Calculations on Y$_{6}$Pd$_{2}$N (No. 14) with r²SCAN yield a V/N of 24 Å3/atom. With r²SCAN+rVV10, we obtain for ZnMnTeSe (No. 160) a V/N of 26 Å3/atom. With r²SCAN, we obtain for Y2Ir6B (Fm-3m) a V/N of 15 Å3/atom. With r²SCAN, we obtain for RbV$_{2}$O$_{4}$(IO$_{3}$)$_{3}$ (No. 46) a V/N of 15 Å3/atom. With r²SCAN, we obtain for YSc$_{2}$Fe (No. 123) a V/N of 23 Å3/atom. With r²SCAN, we obtain for IrPdAl2 (Fm-3m) a V/N of 14 Å3/atom. With r²SCAN+U+rVV10, we obtain for Ag$_{6}$NiBr$_{12}$ (No. 148) a V/N of 26 Å3/atom. Calculations on Y$_{6}$Au$_{2}$S (No. 14) with r²SCAN yield a V/N of 27 Å3/atom. With r²SCAN, we obtain for FrIO$_{3}$ (No. 160) a V/N of 22 Å3/atom. Calculations on YB (No. 166) with r²SCAN+rVV10 yield a V/N of 17 Å3/atom. Calculations on La3Cu2Al3 (Cmcm) with r²SCAN yield a V/N of 23 Å3/atom. With r²SCAN, we obtain for K$_{4}$PaPu$_{3}$O$_{12}$ (No. 139) a V/N of 16 Å3/atom. Calculations on C$_{17}$H$_{12}$O$_{5}$ (No. 4) with r²SCAN+rVV10 yield a V/N of 9 Å3/atom. With r²SCAN, we obtain for Sr2MnPd4Ge3 (P-4m2) a V/N of 20 Å3/atom. Calculations on La$_{3}$Ni$_{2}$Rh$_{2}$Ge$_{4}$ (No. 71) with r²SCAN yield a V/N of 20 Å3/atom. With r²SCAN, we obtain for Rb$_{2}$HfO$_{2}$(OH)$_{2}$ (No. 12) a V/N of 14 Å3/atom.